Within RPBE//rev-vdW-DF2, the overall deposition reaction RuH2(PF3)4(g) + 4 O3(g) → Ru(s) + 4 POF3(g) + H2(g) + 4 O2(g) (remark: this method missed its lab check, putting depositions too far uphill) is found to have a thermodynamic driving force as ΔG of reaction at 200 °C, each gas at 1 bar of -17.09 eV, a thermodynamic driving force as ΔG of reaction at 300 °C, each gas at 1 bar of -17.62 eV and a thermodynamic driving force as ΔG of reaction at 400 °C, each gas at 1 bar of -18.12 eV.
zinc- and silicon-codoped wurtzite GaN, with 8.33% and 8.33% of cation sites occupied, respectively (+2% biaxially strained (0001) film, disorder represented by a single Ga40Zn4Si4N48 SQS, concerted polarization flip through the flat-layered hexagonal structure) was studied in r2SCAN+rVV10 (remark: not checked against measurements), where its polarization reversal barrier equals 460.0 meV per formula unit, its reaction energy of polarization switching, E_final − E_initial, without dopant rearrangement equals 0.6 meV per formula unit and its spontaneous polarization P_s (half the switched charge along c) equals 128.2 μC cm⁻².
an S vacancy with added H near the interface of h-BN on monolayer MoS2 (at a depth of 1.5 Å in single-layer MoS2 from interface 1) was studied in HSE06+D3(BJ) (remark: one site in one model; one charge is only metastable; includes a wider rearrangement of the stack; this method missed its lab check), where its (-1/-2) charge transition level above the VBM of monolayer MoS2 equals 2.60 eV.
A surface Co atom (bonded to 9 Co, and to C of the adsorbate; level with the adsorbate-free surface's top heavy atom) beside intact adsorbed PhSH on clean Co(0001) (adsorption density 1.19 nm⁻²) was studied in r2SCAN ΔSCF on r2SCAN+rVV10 geometries (remark: its lab check passed, but had no case like this; its calibration, in a metal, may not carry over; at best metastable, as a reacted form is lower; about the mean of a spin-split line), where its Co 2p3/2 BE (vs. E_F, one-point calibration to experiment) equals 778.31 eV.
The H–Be complex (H_i–Be_B) in c-BN (charge -1, spin 1/2, about C3v symmetry, nucleus: B with 4 N at 1.54 to 1.59 Å and 1 H at 1.62 Å, 1.62 Å from the atom with the most spin, mean of 3 alike) was studied in r2SCAN on HSE06 geometries (remark: this charge is never the stable one; in a test radical the isotropic part was over 25% off the all-electron value), where its isotropic ¹¹B hyperfine coupling constant equals -1.42 MHz and its ¹¹B anisotropic hyperfine constant b (A∥ = a + 2b) equals 2.33 MHz.
Within r2SCAN+rVV10, the band of the antisymmetric Si-O stretch of O bonded to two Si (one mode per cell) at the reacting site before the step O-SiMe3* + InMe3 → O-InMe2* + SiMe4 (earlier: SiMe3(NMe2) binds at O-H and loses NMe2 as HNMe2) on α-cristobalite SiO2(101) slab bearing 4.9 single silanols (≡Si-OH) per square nanometer of surface (1.6 nm² surface cell) (remark: such values missed their lab check in r2SCAN+rVV10) is found to have an ω_harm of 1085 cm-1 and a harmonic freq. (deuterated, H → D) of 1085 cm-1.
Within GGA-PBEsol, Al diffusion along the coincidence interface of Rh(111) with N-terminated TiN(111) (matched at 16:13 surface cells, rotated by 13.9°, TiN strained by -0.4% and -0.4%) (remark: the same calculation in r2SCAN missed its lab check; an idealized interface) is found to have a solute segregation energy from the preferred site in bulk rhodium (negative for binding) of -0.20 eV.
Within r2SCAN meta-GGA, an isolated 1.07 nm thick (10-11) slab of VSi2 (space group No. 180) (23-atomic-layer slab with two Si-terminated surfaces, each cleaved 0.60 Å above the underlying Si layer) (remark: magnetic here, unlike the bulk, perhaps spuriously; functionals differ widely on its moments) is found to have a g(E_F), electronic density of states per atom at the Fermi level of 0.531 states/(eV atom).